At the LAK on r2SCAN geometries level, a Zn atom (bonded to 4 O; 3.56 Å from the defect) at interstitial H (charge +1; as a hydroxyl; nearest metals Zn at 2.2 Å, Ga at 2.5 Å, In at 2.7 Å, In at 2.7 Å and In at 2.7 Å) in a-In–Ga–Zn–O with cation ratio In:Ga:Zn = 5:1:3 (remark: such values missed their lab check; a learned potential made the glass; the structure isn't a minimum in HSE06) shows a ⁶⁷Zn quadrupole coupling C_Q (eQV_zz/h) of 17.6 MHz.
At the DFT (r2SCAN) level, Al on the Si site at the (112)[11̄0] symmetric tilt grain boundary in C11b MoSi₂ (replacing silicon 2.8 Å from the grain-boundary plane, one solute atom for every 0.82 nm²) (remark: not checked against measurements) shows an E_seg vs. substitutional solute in bulk MoSi₂ (E_seg < 0: segregation favored) of -0.10 eV.